compound & symmetry & case & theory & remark & result \\
\hline
ZrSiO4 & I41/amd & interstitial H next to interstitial H, charge -1, spin 1/2, about C1 symmetry, nucleus: Zr with 8 O at 2.15 to 2.30 Å and 2 H at 2.29 to 2.46 Å, 3.63 Å from the atom with the most spin & DD-PBE0 on HSE06 geometries & this charge is never the stable one & site spin magnetisation (Voronoi-cell integration) 0.092 electrons \\
β-silicon nitride & - & Ta interstitial defect ($\mathrm{Ta_{i}}$), M$_{tot}$ = 0 μ_B at q = -1, M$_{tot}$ = 1 μ_B at q = -2, metastable state at q = -1 & DFT-r2SCAN & one charge is never the lowest (negative U); a lower electronic state was found; the same atoms are lower as another defect; this method missed its lab check & (1−/2−) defect level above the top of the valence band 3.27 eV; (1−/2−) defect level below the bottom of the conduction band 1.72 eV \\